We ran PBEsol on orthorhombic SnTe₂ (tin ditelluride) [Pnnm, #58] and found that its density of states N(E) averaged over approximately EF ± 0.2 eV is 0.368 states/eV per atom, its ħω_p (directional average) is 2.587 eV and its orientation-averaged ρλ product is 42.83 10⁻¹⁶ Ω m².
When tetragonal Zr₂N [I4₁/amd, #141] is calculated with HSEsol, the density of states N(E) averaged over approximately EF ± 0.2 eV is 0.296 states/eV per atom.
We ran PBE0-1/3 on tetragonal BiAgFr₂Br₂Cl₄ [I4/mmm, #139] (remark: doubtful: it includes the strain energy of another functional's geometry) and found that its E_mix (ref. Fr₂AgBiCl₆ and Fr₂AgBiBr₆, both Fm3̄m) is 3.935 meV atom⁻¹.
We ran WC on trigonal Pb₂TeCl₂ [P3̄m1, #164] and found that its lowest q = 0 optical phonon frequency ν_opt (minus sign if imaginary) is 45.73 cm^-1.
When triclinic Hf₃Ba₃Sb₂P₄ [P1̄, #2] is calculated with PBEsol, the density of states N(E) averaged over approximately EF ± 0.4 eV is 0.298 states/eV per atom.
When WOF3 [Cmcm] (+0.8% biaxial strain in the (100) plane) is calculated with rVV10, the lowest q = 0 optical phonon frequency ν_opt (minus sign if imaginary) is 86.62 cm^-1.
We ran rVV10 on monoclinic AsP₃Te₆ [Pm, #6] and found that its isotropic shear modulus μ (Hill approximation) is 15.52 GPa, its modulus of elasticity (Hill average) is 39.71 GPa and its Poisson's ratio (Hill) is 0.280.
When orthorhombic Rh₆Al₂HfSc₃ [Immm, #71] is calculated with PBEsol, the volume is 15 A^3/atom.
When orthorhombic Al₂InP₃ [Imm2, #44] is calculated with PET-OMAD-S (machine-learned potential), the κl,avg (300 K) is 26.25 W/(m·K) and the average lattice thermal conductivity of the isotopically pure crystal at 300 K is 26.30 W/(m·K).
We ran r2SCAN+D3(BJ) on FeB-type titanium monosilicide [Pnma, #62] (biaxially strained by +0.5% in the (001) plane) and found that its density of states N(E) averaged over approximately EF ± 0.2 eV is 0.267 states/eV per atom, its strain energy per atom is 0.746 meV atom⁻¹ and its half-trace of the in-plane stress tensor (compression negative) is 1.706 GPa.
When monoclinic InIrO₄ [P2₁/c, #14] is calculated with HSE06 (remark: doubtful), the calculated min. direct gap is 0.605 eV.
When tetragonal FeSr₂O₂Cl₂ [I4/mmm, #139] is calculated with r2SCAN-L, the net spin moment is 0.5 Bohr magnetons per atom.